First-principles data

* the reaction C2H4* → CH2CH* + H* on Si-terminated CoSi2(111): rev-vdW-DF2 (remark: this method missed its lab check) activation barrier from the adsorbed reactant 0.89 eV, energy of the transition state relative to the gas-phase reactant 0.13 eV
* the reaction Ni(tmeda)Cl2* → Ni(CH3N(CH2)CH2CH2N(CH3)CH3)Cl2* + H* on Al/Ni-terminated NiAl(110) precovered with 6.1 Cl per nm², 1.64 nm² cell, tmeda: tetramethylethylenediamine: r2SCAN+rVV10//rev-vdW-DF2 (remark: the same calculation in rev-vdW-DF2 missed its lab check on clean surfaces' barriers; the search may have missed a lower arrangement of the layer; the barrier may be too low, as DFT didn't follow the whole path; may be bound too weakly, as this method favours another spin) activation barrier from the adsorbed reactant 1.24 eV, energy of the transition state less that on the clean surface, both relative to the gas -0.10 eV
* the reaction CH3Cl* → CH3* + Cl* on Al-terminated θ-CuAl2(001): rev-vdW-DF2 (remark: this method missed its lab check) activation barrier from the adsorbed reactant 0.46 eV, energy of the transition state relative to the gas-phase reactant 0.14 eV
* dissociation of adsorbed Al(C2H5)I2 into adsorbed AlI2 and C2H5 on the Al-terminated Al3Ta(110) surface: r2SCAN+rVV10//rev-vdW-DF2 (remark: the same calculation in rev-vdW-DF2 missed its lab check) activation barrier from the adsorbed reactant 0.72 eV, energy of the transition state relative to the gas-phase reactant -1.63 eV
* elementary step OH_ad → H_ad + O_ad on the Rh(111) surface in the presence of 6.0 coadsorbed CH3C per nm², in-plane cell area 1.01 nm²: optB88-vdW//rev-vdW-DF2 (remark: the same calculation in rev-vdW-DF2 missed its lab check on clean surfaces' barriers) activation barrier from the adsorbed reactant 0.98 eV, reverse activation barrier from the separately adsorbed products 1.11 eV, energy of the transition state less that on the clean surface, both relative to the gas 0.10 eV
* fragmentation of surface-bound CH2CC into surface-bound CH2 and C2 on the silicon-terminated (10-11) face of MoSi2 in its hexagonal form: RPBE//rev-vdW-DF2 (remark: the surface itself rearranges; the barrier may be too low, as DFT didn't follow the whole path) activation barrier from the adsorbed reactant 1.15 eV
* reaction chain-C6* → 2 CCC* on Si-terminated IrSi(011) (axes b < a < c), chain-C6: a chain of bare carbon atoms: RPBE//rev-vdW-DF2 activation barrier from the adsorbed reactant 1.69 eV
* reaction Ta(N(CH3)2)3(NH2)* → Ta(N(CH3)2)2(NH2)* + N(CH3)2* on N-terminated ε-TaN(10-11): rev-vdW-DF2 (remark: this method missed its lab check) activation barrier from the adsorbed reactant 0.60 eV
* CH3OH* → CH2OH* + H* on C49 TiSi2(021) (Si-terminated, a < c < b setting): RPBE//rev-vdW-DF2 activation barrier from the adsorbed reactant 1.64 eV, energy of the transition state relative to the gas-phase reactant 1.58 eV
* surface decomposition of CH3CH2CH3* to CH3CH2CH2* + H* on the Si termination of NiSi2(111): r2SCAN+rVV10//rev-vdW-DF2 (remark: the same calculation in rev-vdW-DF2 missed its lab check) activation barrier from the adsorbed reactant 1.52 eV, energy of the transition state relative to the gas-phase reactant 1.23 eV
* dissociation of adsorbed CHOH to adsorbed HCO and H on Sc/Si-terminated ScSi(010) (unit cell with c < a < b): optB88-vdW//rev-vdW-DF2 (remark: the same calculation in rev-vdW-DF2 missed its lab check; the program warned about an electronic state) activation barrier from the adsorbed reactant 0.61 eV
* CH4* → CH3* + H* on Cu(111): r2SCAN+rVV10//rev-vdW-DF2 (remark: the same calculation in rev-vdW-DF2 missed its lab check) activation barrier from the adsorbed reactant 1.46 eV, energy of the transition state relative to the gas-phase reactant 1.30 eV
* the reaction Co(iPr-amd)2* → Co(iPr-amd)* + iPr-amd* on Co/Si-terminated CoSi(100), iPr-amd: N,N'-diisopropylacetamidinate: optB88-vdW//rev-vdW-DF2 (remark: the same calculation in rev-vdW-DF2 missed its lab check; close to its periodic image, so may depend on the cell's size; the barrier may be far too high, as the path may not begin at the reactant's lowest pose; only an estimate, as no saddle converged) activation barrier from the adsorbed reactant 1.33 eV
* C2H5* → C2H4* + H* on the Si-terminated tetragonal WSi2(112) surface: optB88-vdW//rev-vdW-DF2 (remark: the same calculation in rev-vdW-DF2 missed its lab check) activation barrier from the adsorbed reactant 1.85 eV
* reaction Si(CH3)3(N(CH3)2)* → Si(CH3)2(N(CH3)2)* + CH3* on Mo(110): rev-vdW-DF2 (remark: this method missed its lab check) activation barrier from the adsorbed reactant 0.51 eV, energy of the transition state relative to the gas-phase reactant -0.61 eV
* dissociation of adsorbed CH2C into adsorbed CHC and H on the Al/Rh-terminated RhAl(110) surface: RPBE//rev-vdW-DF2 activation barrier from the adsorbed reactant 1.05 eV
* splitting of surface-bound Mo(NH2)F4 into surface-bound Mo(NH2)F3 and one fluorine adatom on the (001) face of beta-Mo2N terminated by molybdenum and nitrogen: r2SCAN+rVV10//rev-vdW-DF2 (remark: the same calculation in rev-vdW-DF2 missed its lab check; may include the slab's own magnetism) activation barrier from the adsorbed reactant 0.94 eV
* the reaction N2* → 2 N* on Ni-terminated δ-Ni2Si(100) (axes b < a < c): rev-vdW-DF2 (remark: this method missed its lab check; a much lower path may exist) activation barrier from the adsorbed reactant 2.52 eV, energy of the transition state relative to the gas-phase reactant 1.62 eV
* CH2CHC(O)CHCHCHC* → CH2CHC(O)CHCCHC* + H* on Ni(111): rev-vdW-DF2 (remark: this method missed its lab check; close to its periodic image, so may depend on the cell's size) activation barrier from the adsorbed reactant 0.78 eV
* splitting of CHC(O)CCO* into co-products CHC(C)O* and CO* on the (211) face of iridium: r2SCAN+rVV10//rev-vdW-DF2 (remark: the same calculation in rev-vdW-DF2 missed its lab check) activation barrier from the adsorbed reactant 0.59 eV
* AlH3Cl* → AlH2Cl* + H* on Ru(0001): optB88-vdW//rev-vdW-DF2 (remark: the same calculation in rev-vdW-DF2 missed its lab check) activation barrier from the adsorbed reactant 0.09 eV
* reaction Ti(N(CH3)2)2(NH)Cl* → Ti(N(CH3)2)2NCl* + H* on N/Ti-terminated TiN(100): RPBE//rev-vdW-DF2 activation barrier from the adsorbed reactant 1.64 eV
* the reaction Pt(PF3)4* → Pt(PF3)3* + PF3* on Si-terminated PtSi(011) (axes b < a < c): RPBE//rev-vdW-DF2 (remark: DFT didn't follow the whole path; the reactant is unbound in this method, so this means little) activation barrier from the adsorbed reactant 1.14 eV
* the reaction SiIN(CH3)2* → SiN(CH3)2* + I* on Si-terminated TaSi2(10-12): RPBE//rev-vdW-DF2 activation barrier from the adsorbed reactant 0.27 eV